rhombohedral K3Na3SbAs2H3 (R3) / DFT (PBEsol) (remark: doubtful) / mean electronic relative permittivity: 5.826 / long-wavelength refractive index (mean over directions): 2.414
orthorhombic ScIr2AuB2 (scandium iridium gold boride) (Cmmm) / PET-OMat-S (machine-learned potential) / lowest optical phonon at the zone centre (negative if imaginary): -47.07 cm⁻¹
orthorhombic Ta3P5 (tantalum phosphide) (Cmcm), ε_biax = -1.5% in the (010) plane / DFT-LDA / density of states within about 0.4 eV of the Fermi level: 0.551 states/eV per atom
tetragonal ordered K2Sr2As0.5P0.5Bi (I4mm) / r2SCAN meta-GGA (remark: doubtful) / hole mass (harmonic mean over directions): 1.327 m_e
monoclinic PNO (Cc), ε_biax = +1% in the (001) plane / HSE06 hybrid DFT / volume: 13.0 Å³ per atom
monoclinic SnSi4Ge2C (Pm), ε_biax = +2% in the (001) plane / AM05 / density of states within about 0.2 eV of the Fermi level: 0.122 states/eV per atom
rhombohedral ordered SnSe0.5S1.5 (R-3m) / SCAN (remark: doubtful: it includes the strain energy of another functional's geometry) / energy of mixing from SnS2 and SnSe2 in the Fd-3m structure: 2.931 meV/atom
tetragonal WGe2 (tungsten germanide) (I4/mmm) / HISS+SOC / lowest optical phonon at the zone centre (negative if imaginary): 172.3 cm⁻¹
trigonal NiPtPb2 intermetallic (P-3m1) / r2SCAN meta-GGA / density of states within about 0.2 eV of the Fermi level: 0.457 states/eV per atom / mean Fermi velocity: 8.370 10⁵ m/s
orthorhombic W2AuPd3 intermetallic (Pmm2) / CHGNet 0.3.0 (machine-learned potential) / volume: 15.7 Å³ per atom
tetragonal RuAu intermetallic (P4/nmm) / HISS / elastic constant C13: 146.7 GPa / elastic constant C33: 262.8 GPa / elastic constant C44: 61.70 GPa / Poisson's ratio (Hill average): 0.323 / longitudinal speed of sound in a polycrystal: 4.454 km/s / transverse speed of sound in a polycrystal: 2.276 km/s
trigonal Hg2B (mercury boride) (P-3m1) / DFT-LDA / formation energy: 0.39 eV per atom
Ta2Cr3Mn (R-3m) / MACE-MPA-0 (machine-learned potential) / formation energy: -0.17 eV per atom
monoclinic Ta2Ti2CN3 (Pm) / DFT (PBEsol) / longitudinal speed of sound in a polycrystal: 7.215 km/s / transverse speed of sound in a polycrystal: 4.175 km/s / elastic Debye temperature: 634.3 K
BaMn2Bi2 (I4/mmm) / optB88-vdW / volume: 28.6 Å³ per atom
cubic ZrAgGa intermetallic (F-43m) / rMS-RPBEl (remark: doubtful: the gap is so narrow that the bands may be crossed or inverted) / calculated band gap: 0.13 eV